triclinic ordered Ba$_2$Sn$_{0.75}$Ge$_{0.25}$P$_2$ in #1 by PET-MAD-S 1.6 (machine-learned potential) -> polycrystalline shear wave velocity 2.073 km s⁻¹, Debye temperature (elastic) 217.5 K
trigonal Pt$_3$CuAl$_6$ in #156 by r2SCAN -> density of states within about 0.2 eV of the Fermi energy 0.180 states/eV per atom
monoclinic Zr$_2$FeSi$_2$ in #12, neutral carbon interstitial defect, calculated in a cell of 30 atoms by r²SCAN+rVV10 -> density of states within about 0.4 eV of the Fermi energy 0.529 states/eV per atom
Gd2S3-type scandium oxide in #62, (100) surface plane, 5.6 Å thick film by r²SCAN+rVV10 -> electron affinity 3.09 eV